Simulation summary

compound & functional & remark & molar enthalpy of reaction, Δ_rH_m, at 298 K [kJ mol⁻¹] & reaction Gibbs energy, Δ_rG, at T = 298 K and p = 1 bar [kJ mol⁻¹] & reaction Gibbs energy, Δ_rG, at T = 500 K and p = 1 bar [kJ mol⁻¹] & reaction Gibbs energy, Δ_rG, at T = 700 K and p = 1 bar [kJ mol⁻¹] \\
\hline
the gas-phase reaction Be(NMe2)2 → BeH(NMe2) + MeN=CH2 & ωB97M-V//PBE0-D3(BJ) & not checked against measurements & 183.4 & 132 & 96 & 59 \\